DFT results

Al2Ca2Cd15O32Si6 (space group P-1) was studied in HISS, where its computed Eg^dir − Eg (HISS) equals 0.01 eV.